Calculated properties

AMSET (on r2SCAN's bands) predicts that Pd₃P₂Se₆S₂ [P3̄m1] has a photodiode electron mobility μn of 233.1 cm² V⁻¹ s⁻¹ and a hole drift mobility in the photodiode of 41.4 cm² V⁻¹ s⁻¹.
a device simulation on DFT inputs gives SnGe₂N₄ [R3̄m] (wavelength: 355, thickness: 2000, diameter: 50, bias: 3, gap: HSE06, bands: semilocal, electron mobility: 294) (remark: with an input set by hand) a photodiode electron mobility μn of 294.0 cm² V⁻¹ s⁻¹.
AMSET (on r2SCAN's bands) gives hexagonal yttrium oxysulfide (wavelength: 266, thickness: 1000, diameter: 30, bias: 2, gap: HSE06, bands: semilocal) a photodiode electron mobility μn of 47.6 cm² V⁻¹ s⁻¹ and a hole drift mobility in the photodiode of 16.2 cm² V⁻¹ s⁻¹.
AMSET (on r2SCAN's bands) predicts that Zn4Se3S [P-43m] (wavelength: 405, thickness: 500, diameter: 20, bias: 1.2, gap: HSE06, bands: semilocal) has a photodiode electron mobility μn of 420.1 cm² V⁻¹ s⁻¹ and a hole drift mobility in the photodiode of 38.5 cm² V⁻¹ s⁻¹.